Li3MgRu4Zn4 (#8) by r2SCAN => mean Ru-site bond distance (CN = 12) 2.717 angstrom
CoPt3Ni3 (Imm2) by PBEsol+DMFT => largest local d moment surviving at long times in the paramagnet 1.403 μB, largest instantaneous d-shell magnetic moment 1.832 μB, m*/m_band 2.374
In2GaAl2N5 (#119) by PBEsol => harmonic average of the effective mass of holes over crystal directions 0.370 mₑ
LaHAt2 (R3m), on the lattice of LaFAt2 by DSH => calculated band gap Eg 4.2 eV
Cd2Hg2ZnSe5 (#119), +2% uniaxial strain along [001], other dimensions held by r2SCAN => energy relative to the unstrained structure 2.111 meV/atom, applied uniaxial stress (σ > 0 for tension) 1.321 GPa
CuAl6 (#139), -1.5% biaxial strain in the (001) plane by OFR2 => DOS near EF (about ±0.2 eV) 0.360 states/eV per atom
FeNi2Ge (#225) by PBEsol => net spin moment 0.8 μB per atom
Pb2SnZnS4 (#6), at 4 GPa by GLLB-SC => calculated minimum direct energy gap 2.270 eV
DyLuNi2Ga4 (#38) by PBEsol (remark: not the ground state) => theoretical density 9.337 g/cc, average nearest-neighbour interatomic distance 2.538 angstrom, lattice constant a 6.559 angstrom, unit-cell edge length b 4.065 angstrom, unit cell dimension c 9.787 angstrom, mean Dy-site bond distance (CN = 13) 3.026 angstrom
TaIr3Al2 (#123) by PET-OMAD-S (machine-learned potential) => compression modulus 245 GPa
LiBi3O8 (#12) by PBEsol => DOS near EF (about ±0.4 eV) 0.142 states/eV per atom
WGe2 (tungsten digermanide) (#139), +3.6% biaxial strain in the (001) plane, other dimensions held by optB88-vdW => calculated band gap Eg 0.0 eV